{"formula": "dissociation of adsorbed H₂ into 2 adsorbed H atoms on Mo(321) at a Br precoverage of 7.2 nm⁻²", "case": "slab cell with a surface area of 1.11 nm²", "xc": "harmonic transition-state theory on rev-vdW-DF2", "remark": "this method missed its lab check on clean surfaces' barriers", "200 °C forward rate constant, log10(k/s⁻¹)": 12.8, "300 °C forward rate constant, log10(k/s⁻¹)": 12.8, "400 °C forward rate constant, log10(k/s⁻¹)": 12.8, "log10 kb (s⁻¹ per site, unit coverages) at 300 °C": 2.3, "log10 of the reactive sticking coefficient at 300 °C, neglecting site blocking by the layer": -0.5}
{"formula": "reaction AlH(Cp)* → AlH* + (Cp)* on Al-terminated NiAl(100)", "xc": "harmonic transition-state theory on RPBE//rev-vdW-DF2", "remark": "an adsorbate's ring lies on the surface, and has nearly left its metal; the barrier may be far too high, as the path may not begin at the reactant's lowest pose; no saddle, as the path falls straight to the products", "200 °C forward rate constant, log10(k/s⁻¹)": 8.5, "300 °C forward rate constant, log10(k/s⁻¹)": 9.5, "400 °C forward rate constant, log10(k/s⁻¹)": 10.2}
{"formula": "surface reaction IrCl(CO)₃(ads) + Si(ads) → Ir(CO)₃(ads) + SiCl(ads) on Ir(111) bearing 7.8 preadsorbed Si per nm²", "case": "slab cell with a surface area of 1.03 nm²", "xc": "harmonic transition-state theory on r2SCAN+rVV10//rev-vdW-DF2", "remark": "the same calculation in rev-vdW-DF2 missed its lab check on clean surfaces' barriers; a bond is so stretched that an adsorbate may be little more than its pieces; it may split as it lands; the barrier may be far too high, as the path may not begin at the reactant's lowest pose; only an estimate, as no saddle converged; may be too fast, as any rise to the separated fragments isn't counted", "log10 of the forward rate constant in s⁻¹ at 200 °C, per site at unit coverages": 3.5, "log10 of the forward rate constant in s⁻¹ at 300 °C, per site at unit coverages": 5.1, "log10 of the forward rate constant in s⁻¹ at 400 °C, per site at unit coverages": 6.2}
{"formula": "reaction Al(Me-amd)Cl* → Al(Me-amd)* + Cl* on Al/Cu-terminated η2-CuAl(001) (axes b < c < a)", "case": "Me-amd: N,N'-dimethylacetamidinate", "xc": "harmonic transition-state theory on optB88-vdW//rev-vdW-DF2", "remark": "the same calculation in rev-vdW-DF2 missed its lab check on barriers", "200 °C forward rate constant, log10(k/s⁻¹)": 1.0, "300 °C forward rate constant, log10(k/s⁻¹)": 3.5, "400 °C forward rate constant, log10(k/s⁻¹)": 5.2, "log10 kb (s⁻¹ per site, unit coverages) at 300 °C": 9.4}
{"formula": "reaction Rh(MeCp)(chd)* → Rh(MeCp)* + chd* on Rh(211) precovered with 11.2 H per nm²", "case": "1.78 nm² cell, chd: 1,3-cyclohexadiene", "xc": "harmonic transition-state theory on optB88-vdW//rev-vdW-DF2", "remark": "the same calculation in rev-vdW-DF2 missed its lab check on clean surfaces' barriers; an adsorbate's ring lies on the surface, and has nearly left its metal; DFT didn't follow the whole path; an earlier saddle may be higher; may be too fast, as any rise to the separated fragments isn't counted", "200 °C forward rate constant, log10(k/s⁻¹)": 3.7, "300 °C forward rate constant, log10(k/s⁻¹)": 5.2, "400 °C forward rate constant, log10(k/s⁻¹)": 6.3}
{"formula": "dissociation of adsorbed SiH₂Cl to adsorbed SiH₂ and Cl on Sc/Si-terminated ScSi(010) (unit cell with c < a < b)", "xc": "harmonic transition-state theory on optB88-vdW//rev-vdW-DF2", "remark": "the same calculation in rev-vdW-DF2 missed its lab check on barriers", "200 °C forward rate constant, log10(k/s⁻¹)": 12.4, "300 °C forward rate constant, log10(k/s⁻¹)": 12.4, "400 °C forward rate constant, log10(k/s⁻¹)": 12.4, "log10 kb (s⁻¹ per site, unit coverages) at 300 °C": 2.9}
{"formula": "SiHCl₃(ads) → SiCl₃(ads) + H(ads) on Si-terminated CoSi₂(111) at a Cp precoverage of 4.0 nm⁻²", "case": "slab cell with a surface area of 1.49 nm²", "xc": "harmonic transition-state theory on rev-vdW-DF2", "remark": "this method missed its lab check on clean surfaces' barriers; the layer has a lower arrangement that the search missed; the barrier may be too low, as DFT didn't follow the whole path; may be too fast, as any rise to the separated fragments isn't counted", "200 °C forward rate constant, log10(k/s⁻¹)": -2.2, "300 °C forward rate constant, log10(k/s⁻¹)": 0.4, "400 °C forward rate constant, log10(k/s⁻¹)": 2.3, "log10 of the reactive sticking coefficient at 300 °C, neglecting site blocking by the layer": -12.1}
{"formula": "reaction Ru(chd)(CO)3* → Ru(CO)3* + chd* on Al-terminated RuAl(100) precovered with 14.9 Al per nm²", "case": "1.61 nm² cell, chd: 1,3-cyclohexadiene", "xc": "harmonic transition-state theory on r2SCAN+rVV10//rev-vdW-DF2", "remark": "the same calculation in rev-vdW-DF2 missed its lab check on clean surfaces' barriers; the surface itself rearranges; the layer is metastable; DFT didn't follow the whole path; may be too fast, as any rise to the separated fragments isn't counted", "200 °C forward rate constant, log10(k/s⁻¹)": 9.3, "300 °C forward rate constant, log10(k/s⁻¹)": 9.7, "400 °C forward rate constant, log10(k/s⁻¹)": 10.0}